We ran r2SCAN on HSE06 geometries on the Ta–vacancy complex (Ta_{Hf}–V_{O}) in ordered Hf0.5Zr0.5O2 (Pc, monoclinic) (polar orthorhombic phase, Hf and Zr in alternate (001) planes, charge -2, spin 1/2, on the O site with 1 Hf and 2 Zr at a mean 2.11 Å, about C1 symmetry, nucleus: Zr with 6 O at 2.03 to 2.31 Å, 3.06 Å from the atom with the most spin) (remark: not checked against measurements) and found that its ⁹¹Zr quadrupole coupling constant CQ is 22.8 MHz.
We ran r2SCAN on HSE06 geometries on Os on Zr's site in monoclinic ZrO2 (P21/c) (charge +1, spin 3/2, about C1 symmetry, nucleus: Zr with 7 O at 2.04 to 2.35 Å, 3.38 Å from the atom with the most spin) (remark: not checked against measurements) and found that its ⁹¹Zr quadrupole coupling constant CQ is -29.1 MHz.